Calculated properties

A C atom (bonded to 3 H and C; C-C 1.53 Å) of intact adsorbed ZnEt2 on Ru(0001) slab with an ordered (2×2) overlayer of O adatoms in threefold hcp positions (¼ monolayer) (0.57 nm⁻² coverage) was studied in r²SCAN ΔSCF on r²SCAN+rVV10 geometries (remark: its lab check passed, but had no case like this; at best metastable, as a reacted form is lower), where its C 1s binding energy (referenced to the Fermi level, calibrated to one measured line) equals 284.08 eV.

Within harmonic transition-state theory on r²SCAN+rVV10//rev-vdW-DF2, dissociation of adsorbed HF into adsorbed F and H on Al-terminated Al3Ta(110) precovered with 17.2 F per nm² (surface cell area 1.4 nm²) (remark: the same calculation in rev-vdW-DF2 missed its lab check on clean surfaces' barriers; the surface itself rearranges; the layer rearranges into a lower form than its reference; the layer has a lower arrangement that the search missed; counts from the reactant's rearranged layer; the top may be too high, as its layer is in a higher form than the reactant's; may include a further rebuilding of the surface; the layer is metastable) is found to have a log10 of the forward rate coefficient in s⁻¹ at 200 °C of -0.2, a log10 of the forward rate coefficient in s⁻¹ at 300 °C of 2.1, a log10 of the forward rate coefficient in s⁻¹ at 400 °C of 3.8 and a base-10 logarithm of the per-site reverse rate constant in s⁻¹ at 300 °C and unit coverages of -8.4.

a free-standing (101) film of 8 cation layers cut from tetragonal (P42/nmc) HfO2 (indexed on a 3.6 × 3.6 × 5.2 Å cell, with 4 H2O taken up on each face per 45 Å² cell) was studied in one-shot HSE06 on r²SCAN+rVV10 orbitals and geometries (remark: this method missed its lab check; it may have no barrier to the lower form; sensitive to the arrangement of H; only metastable; the k-mesh can miss a band edge), where its IP (bulk VBM, average of both sides) equals 6.40 eV.

gaseous NS (name: nitrogen monosulfide) was studied in binary-encounter-Bethe (BEB) theory on G0W0 levels//ωB97X-D3(BJ) (remark: not checked against measurements), where its E(σ_max) for electron-impact ionization equals 74 eV.

HBr/β-Si3N4(10-10) (clean surface) (intact molecule, surface coverage 0.76 nm^-2) was studied in r²SCAN+rVV10 (remark: at best metastable, as a reacted form is lower in r2SCAN+rVV10), where its d_min(Br_ads-Si_surf) equals 2.63 Å and its maximum adsorption-induced Br–H bond length change equals 0.023 Å.

Within r²SCAN, an O atom (of a hydroxyl; neighbours In at 2.26 Å (which has 6 O), Zn at 2.34 Å (5 O), Zn at 2.42 Å (5 O), In at 2.64 Å (6 O); H at 0.968 Å; 0.97 Å from the defect) at interstitial H (charge -1; as a hydroxyl; nearest metals In at 2.5 Å, Zn at 2.6 Å, In at 2.7 Å, In at 2.7 Å and Zn at 2.8 Å) in a-InGaZnO (In:Ga:Zn = 1:2:1) (remark: such values missed their lab check; a learned potential made the glass; it may ionize in a larger cell; metals trap two of the electrons, and in HSE06 such forms are almost never as stable as charge +1; includes a lasting rearrangement of the glass) is found to have an oxygen-17 quadrupolar coupling C_Q of -6.31 MHz and an asymmetry parameter of the nuclear quadrupole interaction of 0.43.

atomic N adsorbed on hydroxylated α-Al2O3(0001), with 5.1 terminal OH and 5.1 bridging OH per nm² (adsorbate density 0.73 nm^-2) was studied in r²SCAN+rVV10 (remark: at best metastable, as a reacted form is lower in r2SCAN+rVV10), where its slab deformation energy equals 0.02 eV, its interaction term of the adsorption energy, with adsorbate and surface in their deformed geometries equals -0.15 eV, its dispersion component of the adsorption energy from the nonlocal correlation functional equals -0.08 eV, its adsorption-induced change in zero-point energy equals 0.02 eV and its maximum adsorbate vibrational wavenumber (harmonic approximation) equals 100 cm^-1.

Within rev-vdW-DF2 on r²SCAN+rVV10 geometries, one Nb atom on free-standing pristine monolayer 1T-PtS2 (remark: the same calculation in r2SCAN+rVV10 missed its lab check; at its deepest site the atom has taken the place of one Pt, which it pushed off) is found to have an E_sheet + E_free atom − E_sheet+atom at the most stable site of 6.91 eV.

A defect pair of a Si antisite on the C site and vanadium on the Si site in 4H-SiC (4H polytype, charge -1, spin 1, on the quasi-cubic site of C and the quasi-cubic site of Si, about C3v symmetry, nucleus: Si with 3 Si at 2.17 to 2.18 Å and 1 V at 2.28 Å, part of the defect, 2.28 Å from the atom with the most spin) was studied in HSE (remark: the isotropic part lacks core polarization), where its ²⁹Si isotropic hyperfine coupling constant equals 39.0 MHz and its b(²⁹Si) (A∥ = a + 2b) equals -0.33 MHz.

A Ge–Ta defect pair (Ge_Zr–Ta_Zr) in monoclinic ZrO2 (charge 0, spin 1/2, about C1 symmetry, nucleus: Ge with 3 O at 1.84 to 1.86 Å, part of the defect and with the most spin) was studied in HSE (remark: this charge is never the stable one; the isotropic part lacks core polarization), where its isotropic ⁷³Ge hyperfine constant equals -1065 MHz and its b(⁷³Ge) (hyperfine tensor with A∥ = a + 2b) equals -15.7 MHz.

Within r²SCAN+rVV10, a short-circuited Pt(001)/BaTiO3(001)/Pt(001) capacitor with a tetragonal P4mm film (17 cation planes thick, ending in TiO2, fcc Pt strained to fit the film, abrupt single-domain model, with Al in place of all the outermost cations at its top interface, polarized toward the top interface, reached by spontaneous reversal from the opposite polarity) (remark: not checked against measurements; carriers spilled into the film in r2SCAN+rVV10, so barriers and fields reflect a pinned band edge, not the interface) is found to have an out-of-plane polarisation P⊥ (film-centre structure, zero field) of 27.4 μC/cm2 and an electric displacement D at the film center of 26.6 μC/cm2.

Within r²SCAN, an O atom (bonded to 1 Ga and 3 Zn; 2.95 Å from the defect) at an O vacancy (charge 0; the missing O was bonded to 4 Zn; nearest metals Zn at 1.5 Å, Zn at 1.8 Å, Zn at 1.9 Å, Zn at 2.5 Å and Zn at 3.3 Å) in amorphous Ga-Zn oxide (Ga:Zn = 1:5) (remark: not checked against measurements; a learned potential made the glass; with the core hole its sign may differ) is found to have an O 1s XPS binding energy shift (initial-state approximation) referenced to the mean of all O sites in the defect-free film of 0.31 eV and an initial-state contribution to the O 1s binding energy shift, referenced to the same atom with no defect present of 0.17 eV.

A Mg–Mg defect pair (Mg_Ti–Mg_Ti) in rutile TiO2 (charge -1, spin 1/2, about C1 symmetry, nucleus: Mg with 6 O at 1.90 to 2.07 Å, part of the defect, 2.07 Å from the atom with the most spin) was studied in DD-PBE0 on HSE06 geometries (remark: this charge is never the stable one), where its integrated spin magnetization in the atom's Voronoi volume equals -0.001 electrons.

Within r²SCAN molecular dynamics, the recoil ejection of OSiCl3 from the surface of α-quartz SiO2(0001) with 9.7 geminal silanols per nm² and 9.7 per nm² of OH replaced by chlorine (recoil: 21.11 eV to whole OSiCl3, direction: outward normal, surface attachment: 1 O-Si bond, depth of group's O below highest atom: 2.95 Å, cell: 1.44 nm², temperature: 0 K, one trajectory) is found to have a potential energy change at 100.59 fs of 11.59 eV, a potential energy change at 122.88 fs of 9.86 eV and a potential energy change at 145.61 fs of 10.32 eV.

Within HSE06+rVV10 on r²SCAN+rVV10 geometries, one hafnium atom on an unsupported hexagonal BN monolayer with a 21.8° tilt boundary of five- and seven-membered rings, with N-N bonds (remark: the same calculation in r2SCAN+rVV10 missed its lab check; the highest hop lies on one face, not in the crossing) is found to have a transition-state energy relative to the isolated atom, for passage through the sheet of -0.25 eV and a relative energy of the pass-through transition state (zero: adatom on pristine sheet) of 0.52 eV.

Within LAK on r²SCAN geometries, a metal with a share of the trapped electrons at interstitial H (charge -1; with two electrons trapped on metals) in InGaZnO4 (amorphous, low density, 5.24 g/cm³) (remark: such values missed their lab check; a learned potential made the glass; most sites include a lasting rearrangement of the glass; most sites are probably less stable than at charge +1) is found to have a ⁷¹Ga nuclear quadrupole coupling constant C_Q (mean absolute value, 11 sites with Ga in that position) of 23.1 MHz, a min abs(C_Q) of ⁷¹Ga for 11 sites with Ga as that atom of 12.5 MHz, a highest gallium-71 quadrupolar coupling magnitude C_Q across 11 sites where the atom is gallium of 35.7 MHz and a 1σ scatter in the magnitude of C_Q(⁷¹Ga) over 11 sites occupied by Ga of 8.3 MHz.

A S–vacancy defect pair (S_O–V_O) in zircon-type HfSiO4 (at the lowest point of the migration energy curve) was studied in r²SCAN (remark: not checked against measurements), where its defect relaxation volume in charge state +2 at EF = E_VBM equals 9.3 Å3 and its charge-state +2 relaxation volume, Fermi level pinned to the conduction band edge equals 17.3 Å3.

Within r²SCAN-D4//ωB97X-D3(BJ), the gas-phase ion-pair formation e⁻ + Hf(OMe)4(SMe2) → Hf(OMe)4⁻ + Me2S⁺ + e⁻ (remark: not checked against measurements) is found to have a 0 K thermochemical threshold energy of 9.42 eV.

Within r²SCAN with semicore states, a Ga atom (bonded to 4 O at 1.85 to 1.91 Å) in amorphous In-Ga-Zn oxide (In:Ga:Zn = 1:1:2) (defect-free, quenched sample 7) (remark: such values missed their lab check; a learned potential made the glass) is found to have a ⁷¹Ga quadrupole coupling constant (C_Q) of 11.9 MHz.

An In atom (bonded to 6 O; 3.91 Å from the defect) at an O vacancy holding one H (charge -1; as H on metal; the missing O was bonded to 3 In; nearest metals In at 1.7 Å, In at 1.9 Å, In at 2.2 Å, In at 3.3 Å and In at 3.7 Å) in amorphous In2O3 was studied in r²SCAN (remark: not checked against measurements; a learned potential made the glass; the structure isn't a minimum in HSE06; it may ionize in a larger cell; metals trap two of the electrons, and in HSE06 such forms are almost never as stable as charge +1; without the cell's charged background, about 0.2 eV higher per unit of positive charge; with the core hole its sign may differ), where its In 1s XPS binding energy shift (initial-state approximation) referenced to the mean of all In sites in the defect-free film equals -0.29 eV and its initial-state contribution to the In 1s binding energy shift, referenced to the same atom with no defect present equals -0.15 eV.

the reaction CH3OH* → CH2OH* + H* on Rh(111) precovered with 11.9 F per nm² (1.01 nm² cell) was studied in harmonic transition-state theory on rev-vdW-DF2 (remark: this method missed its lab check on clean surfaces' barriers; the barrier may be too high, as the path starts above the reactants' lowest state; only an estimate, as no saddle converged), where its log10 of the forward rate coefficient in s⁻¹ at 200 °C equals -2.7, its log10 of the forward rate coefficient in s⁻¹ at 300 °C equals -0.1 and its log10 of the forward rate coefficient in s⁻¹ at 400 °C equals 1.7.

hydrolytic cleavage of the titanium–oxygen bond of the TiO2 model compound Ti(OH)3-OTi(OH)3 by H3O⁺ in aqueous acid (reactants plus 2 explicit H2O, etchant conc. 1 M, hydrolysis route) was studied in LC-ωPBE-D3(BJ)/SMD//B3LYP-D4 (remark: this method missed its lab check; the change with temperature is unreliable; the metal has fewer neighbors than in many solids, so may react far more easily than its film; the metal may hold too few waters; ωB97M-V's barriers on metals are below measured ones; forms with a further bridge, which can be much lower, were left out), where its log10 of the per-bond transition state theory rate in s⁻¹ at 80 °C in 1 M etchant equals 7.8 and its log10 of the per-bond transition state theory rate in s⁻¹ at 160 °C in 1 M etchant equals 8.5.

the reaction [Y(C6H4O2)(H2O)7]⁺ + C6H4O2²⁻ ⇌ [Y(C6H4O2)2(H2O)4]⁻ + 3 H2O in aqueous solution (ligand, in any protonation state: catecholate) was studied in PBE0-D3(BJ)/SMD//B3LYP-D4 with no outer waters (remark: the same calculation in ωB97M-V/SMD missed its lab check; the method's mean absolute error on like measurements is 10.0 log units), where its log10 of the complex formation constant at 25 °C equals 22.8.

Within rev-vdW-DF2, MoO2Cl2 adsorbed on Si-terminated tetragonal MoSi2(112) precovered with 5.6 I per nm² (1.24 nm² cell) (remark: the surface itself rearranges; the layer rearranges into a higher form than its reference, and a lower one may exist; the search may have missed a lower arrangement of the layer) is found to have a longest intra-adsorbate Mo-O bond length of 2.21 Å.

Within r²SCAN on r²SCAN+rVV10 geometries, an N atom (in C2H6N; bonded to 2 C, and to 2 Pd of the surface) of the adsorbed product of the step Ti(NMe2)4 → Ti(NMe2)3* + NMe2* on bare Pd(111) surface (0.95 nm⁻² coverage) (remark: the product may have lower forms) is found to have a ground-state Bader charge of N of -0.99 e, a Bader charge of N with the core hole (hole charge included) of -1.09 e and an increase in the adsorbate's Bader electron population with the core hole (an overestimate of the charge transfer) of 0.81.

the reaction AlH2(N(CH3)3)* → AlH(N(CH3)3)* + H* on Al/Cu-terminated η2-CuAl(001) (axes b < c < a) was studied in rev-vdW-DF2 (remark: this method puts whole depositions too far uphill), where its surface reaction energy ΔE, each adsorbate in its own cell equals 0.20 eV.

A Si atom (bonded to 2 N and 2 C) of intact adsorbed SiMe2(NMe2)2 on bare Al(111) surface (0.91 nm⁻² coverage) was studied in r²SCAN ΔSCF on r²SCAN+rVV10 geometries (remark: not checked against measurements; the hole is probably overscreened in this small cell), where its core-level Si 2p3/2 binding-energy shift (relative to Si bonded to 2 N and 2 C in gaseous SiMe2(NMe2)2, after adding the adsorbate-free surface's work function) equals 0.34 eV and its final-state (screening) part of the Si 2p3/2 shift (relative to Si bonded to 2 N and 2 C in gaseous SiMe2(NMe2)2, after adding the adsorbate-free surface's work function) equals -1.53 eV.

An O atom (neighbours Ga at 1.87 Å (which has 4 O), Ga at 1.88 Å (4 O), Zn at 2.00 Å (4 O); 3.69 Å from the defect) at interstitial H (charge -1; as H on metal; nearest metals Zn at 1.7 Å, Ga at 1.9 Å, Ga at 2.8 Å, In at 2.8 Å and Zn at 2.9 Å) in a-InGaZnO (In:Ga:Zn = 1:3:6) was studied in HSE06 on r²SCAN geometries (remark: such values missed their lab check; a learned potential made the glass; usually not the lowest form at this charge), where its oxygen-17 quadrupolar coupling C_Q equals 5.15 MHz and its asymmetry parameter of the nuclear quadrupole interaction equals 0.50.

Within r²SCAN+rVV10, polar orthorhombic (Pca21) ZrO2 with Al on 6.25% of the cation sites and Cl on 3.12% of the anion sites (stress-free, one quasi-random Zr30Al2O62Cl2 cell) (remark: not checked against measurements) is found to have a direction-averaged optical permittivity of 4.95.

an isolated slab with 5 metal-atom layers built from bulk P21/c Hf0.5Zr0.5O2 in the (010) orientation (alternating Hf/Zr atomic layers, clean surfaces) was studied in one-shot HSE06 on r²SCAN+rVV10 orbitals and geometries (remark: not checked against measurements; the k-mesh can miss a band edge), where its ionisation energy I (mean of top and bottom faces) equals 8.86 eV and its electron affinity averaged over both surfaces equals 3.97 eV.

The ligand transfer F* + SiHCl(CH3)2 → H* + SiFCl(CH3)2, which hands H to a top Mg atom (originally bonded to 5 F) on MgF2(110) (1.58 nm² cell) was studied in ωB97M-V//r²SCAN+rVV10 (remark: not checked against measurements), where its initial-state adsorption energy E_ads (negative values indicate binding) equals -0.99 eV and its reaction energy with products still adsorbed, relative to the separated reactants equals 0.54 eV.

Within rev-vdW-DF2//r²SCAN+rVV10, the reaction Sn* + F* + SiBr4(g) → SnBr* + SiFBr3(g) at a top Sn atom (originally bonded to 6 F) on SnF4 (001) surface (1.65 nm² surface cell) (remark: not checked against measurements) is found to have a ligand-uptake reaction energy of -1.01 eV.